First-principles data

According to r²SCAN with HSE06 band edges, a substitutional Mo impurity at the B site in c-BN (chemical potentials referenced to the elemental phases) (remark: not converged with the cell's size; not checked against measurements) has a defect formation enthalpy with the Fermi energy at midgap of 10.41 eV and a stable charge state q at midgap EF of 1 e. According to rev-vdW-DF2 with HSE06 band edges, interstitial C in rhombohedral BaTiO3 (space group R3m) (with the pure elements as reservoirs) (remark: a lower state may be missing; not checked against measurements) has a defect formation enthalpy with the Fermi energy at midgap of 2.05 eV and a stable charge state q at midgap EF of 4 e. According to rev-vdW-DF2 with HSE06 band edges, a substitutional Ce impurity at the In site in hexagonal InN (chemical potentials referenced to the elemental phases) (remark: an unsure finite-size correction; not checked against measurements) has a defect formation enthalpy with the Fermi energy at midgap of -3.65 eV and a stable charge state q at midgap EF of 1 e. At the DFT-HSE06 level, a Ta interstitial in corundum (Al2O3) (chemical potentials referenced to the elemental phases) (remark: a lower state may be missing; the guest may have taken a host atom's site; a hybrid suits this metal reservoir poorly; not checked against measurements) shows a defect formation enthalpy with the Fermi energy at midgap of 8.12 eV, a stable charge state q at midgap EF of 4 e and an E_form at the VBM (q = +4) of -8.10 eV. At the rev-vdW-DF2 with HSE06 band edges level, a Mg interstitial in ZrO2 (space group P42/nmc) (chemical potentials referenced to the elemental phases) (remark: a lower state may be missing; not checked against measurements) shows a defect formation enthalpy with the Fermi energy at midgap of -0.25 eV and a stable charge state q at midgap EF of 2 e. At the r²SCAN with HSE06 band edges level, a F interstitial in 3C-SiC (chemical potentials referenced to the elemental phases) (remark: a lower state may be missing; not checked against measurements) shows a defect formation enthalpy with the Fermi energy at midgap of 1.93 eV and a stable charge state q at midgap EF of 1 e. According to DFT-HSE06, a substitutional Co impurity at the Zn site in B4 ZnO (chemical potentials referenced to the elemental phases) (remark: a hybrid suits this metal reservoir poorly; not checked against measurements) has a defect formation enthalpy with the Fermi energy at midgap of 0.01 eV, a stable charge state q at midgap EF of 0.00 e, an E_form at the VBM (q = +1) of -1.07 eV and an E_form at the VBM (q = 0) of 0.01 eV. According to DFT-HSE06, a Mo interstitial in cubic Dy2O3 (chemical potentials referenced to the elemental phases) (remark: a lower state may be missing; a hybrid suits this metal reservoir poorly; the guest's 4f shell is frozen; not checked against measurements) has a defect formation enthalpy with the Fermi energy at midgap of 3.22 eV, a stable charge state q at midgap EF of 3 e, an E_form at the VBM (q = +5) of -7.42 eV, an E_form at the VBM (q = +4) of -6.32 eV, an E_form at the VBM (q = +3) of -4.99 eV and an E_form at the VBM (q = +2) of -2.15 eV. At the r²SCAN+rVV10 with HSE06 band edges level, a substitutional Fe impurity at the Zn site in ZnTe (space group F-43m) (chemical potentials referenced to the elemental phases) (remark: not checked against measurements) shows a defect formation enthalpy with the Fermi energy at midgap of 1.30 eV and a stable charge state q at midgap EF of 0.00 e. At the DFT-HSE06 level, a Ni interstitial in 2H-WSe2 (chemical potentials referenced to the elemental phases) (remark: a lower state may be missing; a hybrid suits this metal reservoir poorly; not checked against measurements) shows a defect formation enthalpy with the Fermi energy at midgap of 1.11 eV, a stable charge state q at midgap EF of 0.00 e, an E_form at the VBM (q = +1) of 0.58 eV and an E_form at the VBM (q = 0) of 1.11 eV. According to DFT-HSE06, Cr on Al's site in zinc-blende AlP (space group F-43m) (with the pure elements as reservoirs) (remark: a hybrid suits this metal reservoir poorly; not checked against measurements) has a defect formation enthalpy with the Fermi energy at midgap of 1.93 eV, a stable charge state q at midgap EF of 0.00 e, an E_form at the VBM (q = +1) of 1.40 eV, an E_form at the VBM (q = 0) of 1.93 eV and an E_form at the VBM (q = -1) of 3.32 eV. According to rev-vdW-DF2 with HSE06 band edges, Gd on Si's site in β-Si3N4 (space group P63/m) (with the pure elements as reservoirs) (remark: not converged with the cell's size; the guest's 4f shell is frozen; not checked against measurements) has a defect formation enthalpy with the Fermi energy at midgap of 2.48 eV and a stable charge state q at midgap EF of -1 e. According to DFT-HSE06, Si on O's site in HfZrO4 (space group P-1) (an ordered alloy, on the 2i site with 1 Hf + 2 Zr + 1 O neighbours at a mean 2.20 Å, with the pure elements as reservoirs) (remark: not checked against measurements) has a defect formation enthalpy with the Fermi energy at midgap of 5.45 eV, a stable charge state q at midgap EF of 4 e, an E_form at the VBM (q = +4) of -5.44 eV, an E_form at the VBM (q = +2) of 1.29 eV, an E_form at the VBM (q = 0) of 9.95 eV and an E_form at the VBM (q = -2) of 19.32 eV. At the DFT-HSE06 level, Ru on Li's site in ferroelectric LiTaO3 (space group R3c) (with the pure elements as reservoirs) (remark: a hybrid suits this metal reservoir poorly; not checked against measurements) shows a defect formation enthalpy with the Fermi energy at midgap of 2.87 eV, a stable charge state q at midgap EF of 2 e, an E_form at the VBM (q = +4) of -6.89 eV, an E_form at the VBM (q = +3) of -5.10 eV, an E_form at the VBM (q = +2) of -2.62 eV and an E_form at the VBM (q = +1) of 0.43 eV. According to r²SCAN with HSE06 band edges, a Cu interstitial in zinc-blende BP (chemical potentials referenced to the elemental phases) (remark: a lower state may be missing; not checked against measurements) has a defect formation enthalpy with the Fermi energy at midgap of 4.00 eV and a stable charge state q at midgap EF of 1 e. At the rev-vdW-DF2 with HSE06 band edges level, a substitutional As impurity at the O site in quartz-type GeO2 (chemical potentials referenced to the elemental phases) (remark: not checked against measurements) shows a defect formation enthalpy with the Fermi energy at midgap of 3.81 eV and a stable charge state q at midgap EF of 1 e.